Computed values

With DFT-LDA, we obtain for V₃NbTa₂N₆ [P31m] a volume of 11 Å³/atom. Calculations on Y4P3S [Pm-3m] with DFT-LDA yield a volume of 21 Å³/atom. With GGA-PBE, we obtain for ordered In₀.₅Al₀.₅Bi [R3̄m] a volume of 29 Å³/atom. With r²SCAN, we obtain for PbZrSi₃Ge₅ [Imm2] a volume of 25 Å³/atom. Calculations on NiLaSi₂ [Cmcm] with PET-OMat-S (machine-learned potential) yield a volume of 18 Å³/atom. Calculations on Al3InO6 [R3] with PBEsol+D3 yield a volume of 9 Å³/atom. With PET-OMAD-S (machine-learned potential), we obtain for Mg6Se2STe3 [P-62m] a volume of 23 Å³/atom. Calculations on AlB₂P₃ [Cmc2₁] with MACE-MPA-0 (machine-learned potential) yield a volume of 14 Å³/atom.